DFT results

| crystal | system | method | remark | result |
|---|---|---|---|---|
| amorphous In-Ga-Zn oxide (In:Ga:Zn = 2:1:1) | metal with a share of the trapped electrons at an O vacancy holding one H (charge -1; with two electrons trapped on metals) | HSE06 on r²SCAN geometries | such values missed their lab check; a learned potential made the glass; most sites may ionize in a larger cell; some sites aren't minima in HSE06; some sites include a lasting rearrangement of the glass; most sites are probably less stable than at charge +1 | largest magnitude of the ⁷¹Ga quadrupole coupling constant C_Q over 21 sites where the metal is Ga 40.1 MHz; std. dev. (1σ) of abs(C_Q) for ⁷¹Ga over 21 sites where the atom is Ga 6.6 MHz; mean ⁷¹Ga NQCC magnitude C_Q, averaged over the 16 sites bonded to 3 O 22.0 MHz; mean ⁷¹Ga NQCC magnitude C_Q, averaged over the 3 sites bonded to 4 O 18.4 MHz |
| amorphous InGaZnO4 of low density (5.24 g/cm³) | metal with a share of the trapped electrons at an O vacancy holding one H (charge -1; with two electrons trapped on metals) | r²SCAN | such values missed their lab check; a learned potential made the glass; some sites may ionize in a larger cell; most sites are probably less stable than at charge +1 | gallium-71 quadrupolar coupling magnitude C_Q averaged across 11 sites where the atom is gallium 20.7 MHz; absolute ⁷¹Ga C_Q (lowest of 11 sites where that metal is Ga) 8.0 MHz; largest magnitude of the ⁷¹Ga quadrupole coupling constant C_Q over 11 sites where the metal is Ga 33.6 MHz; std. dev. (1σ) of abs(C_Q) for ⁷¹Ga over 11 sites where the atom is Ga 8.4 MHz |